Computed values

At the r2SCAN+rVV10 level, Rb4ZnSb2 (R-3m) shows a highest phonon frequency of 294 cm-1, a highest longitudinal phonon frequency at gamma of 294 cm-1, a mean phonon frequency of 77 cm-1, a Debye temperature of the mean phonon frequency of 148 K, a widest phonon gap of 126 cm-1 and a zero point energy of 14.3 meV/atom. According to r2SCAN meta-GGA, orthorhombic AgPSe (Pnma) (remark: has imaginary modes; may be too low, without LO-TO splitting) has a highest phonon frequency of 432 cm-1.